| Crystal | Space group | System | Theory | Remark | Result |
|---|---|---|---|---|---|
| gaseous Mo(NCMe) | - | name: (acetonitrile)molybdenum | ωB97M-V//ωB97X-D3(BJ) | a ground state's spin is unsure | Mo 5s share of the extra electron's orbital in the relaxed anion 39 %; Mo 4d share of the extra electron's orbital in the relaxed anion 22 %; C 2s share of the extra electron's orbital in the relaxed anion 4 %; share of the extra electron's orbital in the relaxed anion that lies outside the free atoms' occupied shells 27 %; root-mean-square radius of the extra electron's orbital in the relaxed anion 2.5 Å |
| the aqueous cleavage of the Si-O bond of Si(OH)2F-OH by HF with H3O⁺ | - | 3 further explicit waters, etchant at 1 mol/L, its parts already together, associative path | PBE0-D3(BJ)/SMD//B3LYP-D4 | this method missed its lab check | Gibbs energy of the reactant complex relative to the separated reactants (25 °C) 17.0 kJ/mol; Gibbs energy of the first transition state relative to the separated reactants (Si-F forms and H transfer, 25 °C) 48.9 kJ/mol; Gibbs energy of the first intermediate relative to the separated reactants (adduct, 25 °C) 31.4 kJ/mol; Gibbs energy of the second intermediate relative to the separated reactants (adduct, 25 °C) 15.9 kJ/mol; Gibbs energy of the third transition state relative to the separated reactants (Si-O breaks, 25 °C) 28.1 kJ/mol; Gibbs energy of the product complex relative to the separated reactants (25 °C) 0.8 kJ/mol |
| the gas-phase dissociative ionization e⁻ + Al(NH3) → Al + NH3⁺ + 2 e⁻ | - | - | CCSD(T)//ωB97X-D3(BJ) | not checked against measurements; a structure keeps a stray imaginary mode | thermochemical threshold energy at 0 K 10.62 eV |
| monoclinic (P21/c) HfO2 with Al on 6.25% of the cation sites, Si on 3.12% of the cation sites and compensating vacancies on 1.56% of the O sites | - | stress-free, one quasi-random Hf29Al2SiO63 cell | r2SCAN+rVV10 | - | mean Bader charge of Al 2.60 e; mean Bader charge of Hf 2.72 e; mean Bader charge of Si 3.29 e; mean Bader charge of O -1.39 e |
| gas-phase dissociative ionization e⁻ + Rh(EtCp)(C2H4) → Rh(EtCp)⁺ + C2H4 + 2 e⁻ | - | - | B2GP-PLYP-D3(BJ)//ωB97X-D3(BJ) | not checked against measurements | thermochemical threshold energy at 0 K 8.40 eV |
| zinc-blende gallium arsenide | No. 216 | H replacing As, charge +2, H relaxed off the site, no free-carrier scattering | HSE06 (partly with r2SCAN force constants) + T-matrix and Boltzmann transport | the same calculation in r2SCAN missed its lab check on dopants that give free carriers; the defect's scattering is probably a little low; rough, as an atom is too loosely held to be harmonic | lattice thermal conductivity at 300 K (1e17 defects/cm³) 46.0 W/(m K); lattice thermal conductivity at 300 K (1e18 defects/cm³) 44.1 W/(m K); lattice thermal conductivity at 300 K (1e19 defects/cm³) 33.5 W/(m K); lattice thermal conductivity at 300 K (1e20 defects/cm³) 15.0 W/(m K); lattice thermal conductivity at 300 K (1e21 defects/cm³) 4.82 W/(m K) |
| amorphous TiO2 with 4.1 OH per nm² | - | MoOCl4 adsorbed, 1.46 nm² cell | optB88-vdW//r2SCAN+rVV10 | not checked against measurements; one patch of a glass that a learned potential made | molecular adsorption energy (negative if bound) -1.18 eV |
| SiO2 on the polar faces of 4H-SiC | - | C atom (bonded to 4 Si at 1.86 to 1.90 Å; 0.7 Å into the 4H-SiC from the interface at the C face (000-1) of 4H-SiC) in a stack | r2SCAN ΔSCF on HSE06 geometries | atoms' shifts narrowly missed their lab check; one small model of the interface | core-level C 1s binding-energy shift (relative to the mean line inside the 4H-SiC) 0.20 eV |
| surface reaction CH<sub>2</sub>CH_ads → C<sub>2</sub>H<sub>2</sub>_ads + H_ads on TiN(100), N/Ti termination | - | - | RPBE//rev-vdW-DF2 | - | activation barrier from the adsorbed reactant 1.85 eV |
| non-crystalline SiO<sub>2</sub> with 4.1 surface OH groups per square nanometer | - | reaction Mo(CO)6 → Mo(CO)5* + CO at a full inhibitor layer of CF3COOH (bound by CF3COOH + OH* → C2O2F3* + H2O; 3.4 per nm²), 1.45 nm² cell | rev-vdW-DF2//r2SCAN+rVV10 | not checked against measurements; one patch of a glass that a learned potential made; the slab has a lower form | reaction energy (from the separated reactants to the adsorbed products) 1.17 eV; reaction energy (from the separated reactants to the separated products) 1.31 eV |
| (21-31) twin in hcp Ru doped with Cu at the boundary | - | one solute atom per 0.93 nm² | GGA-PBEsol | only its sign in r2SCAN was checked against measurements | Rice-Wang change in the work of separation per solute atom (negative if embrittling) (solute at its most stable site on either fracture surface) -0.86 eV |
| amorphous In-Ga-Zn oxide (In:Ga:Zn = 5:1:6) | - | In atom (bonded to 5 O; 2.73 Å from the defect) at interstitial H (charge +1; as a hydroxyl; nearest metals Zn at 2.6 Å, In at 2.7 Å, In at 2.7 Å, In at 2.9 Å and Zn at 2.9 Å) | r²SCAN | such values missed their lab check, which had only other elements; a learned potential made the glass | quadrupole coupling C_Q of ¹¹⁵In -186 MHz; field-gradient asymmetry η 0.85 |
| gas-phase dissociation GaF3(NCMe) → GaF2(NCMe) + F | - | NCMe: acetonitrile | B2GP-PLYP-D3(BJ)//ωB97X-D3(BJ) | not checked against measurements | bond dissociation energy at 0 K 5.67 eV |
| lone Cl atom on a single substrate-free layer of pristine 2D h-BN | - | - | r2SCAN+rVV10 | barely checked against measurements | binding energy (at its deepest site, against the free atom, positive if bound) 0.64 eV; energy relative to ½ Cl2 (at its deepest site) 0.65 eV |
| clean NiAl(110) slab | - | surface Ni atom (bonded to 6 Al and 4 Ni; 0.2 Å below the surface's top heavy atom; one of 8 alike) | r2SCAN ΔSCF on r2SCAN+rVV10 geometries | its lab check passed, but had no case like this | core-level Ni 2p3/2 binding energy (from the Fermi level, calibrated to one measured line) 852.50 eV; core-level Ni 2p3/2 binding-energy shift (relative to the substrate's own line) -0.38 eV; initial-state part of the Ni 2p3/2 shift (relative to the substrate's own line) -0.31 eV; final-state (screening) part of the Ni 2p3/2 shift (relative to the substrate's own line) -0.07 eV |
| aluminum | No. 225 | pair of substitutional molybdenum (replacing aluminum) and interstitial hydrogen atoms, 108-site supercell, 3.40 Å apart, sharing 2 host neighbours, H beside 4 Al | r²SCAN | - | shortest H-Al distance 1.81 Å |